First-principles data

According to r²SCAN on HSE06 geometries, a Li_Al-S_N pair in wurtzite aluminum nitride (charge 0, spin 1/2, about Cs symmetry, nucleus: Li with 3 N at 1.88 to 2.21 Å and 1 S at 2.17 Å, part of the defect, 2.21 Å from the atom with the most spin) has an isotropic ⁷Li hyperfine coupling a of -6.47 MHz, an axial ⁷Li hyperfine coupling b (A∥ = a + 2b) of 3.16 MHz, a quadrupole coupling eQVzz/h of ⁷Li of 0.42 MHz and a net spin on the atom (in its Voronoi cell) of 0.026 electrons.